Calculated properties

LDA+U predicts that orthorhombic ClFeO4W (Pmmn) (spins up-down-up-down) has a maximum atom-resolved spin moment of 3.829 μB and an energy difference E − E(ferromagnetic start) of -7.770 meV per Fe atom. DFT (LDA) predicts that Pt2Ni3IrAl6 (Amm2) (remark: doubtful: it includes the strain energy of another functional's geometry) has a formation enthalpy of -0.85 eV per atom. hybrid DFT (HSE06) gives Hf2Rh6C (Fm-3m) (remark: doubtful: it includes the strain energy of another functional's geometry) a formation enthalpy of -0.94 eV per atom. DFT (r2SCAN) predicts that tetragonal AlN4Sc2Y (P4mm) has an atomic volume of 11.8 Å^3/atom. PBEsol+DMFT predicts that Ni2AgAl5 (P2) has a highest long-lived on-site d-electron moment in the paramagnetic (PM) phase of 0.037 μB, a maximum instantaneous local moment of a d shell of 0.963 μB and a mass enhancement m*/m of 1.104. SevenNet-0 (machine-learned potential) gives cubic GaRu3 (Pm-3m) (on the lattice of Fe3Ga) a Hill shear modulus of 74.16 GPa, a Hill Young's modulus EH of 209.8 GPa, a C11 of 470.6 GPa, a C12 of 380.7 GPa, a C44 of 103.7 GPa and a Poisson's ratio (Voigt–Reuss–Hill average) of 0.415. PBEsol+DMFT predicts that orthorhombic In6O8TaV (Pmm2) has a computed VBM–CBM gap of 1.01 eV. DFT-PBEsol gives orthorhombic Ga2HfO2Ti5 (Amm2) a mean density of states in a window of roughly ±0.2 eV centred on EF of 0.615 states/eV per atom, a Hill shear modulus of 79.99 GPa, a Hill Young's modulus EH of 206.5 GPa, a Poisson's ratio (Voigt–Reuss–Hill average) of 0.291, a longitudinal acoustic velocity (polycrystalline average) of 6.144 km/s and a transverse sound velocity vt of the polycrystalline aggregate of 3.337 km/s.